Pt3Rh (Pmmm, #47) by HSE12s -> calculated energy band gap 0.00 eV
Al2Ga2Mg (I4/mmm, #139) by MACE-MPA-0 (machine-learned potential) -> bulk modulus 61 GPa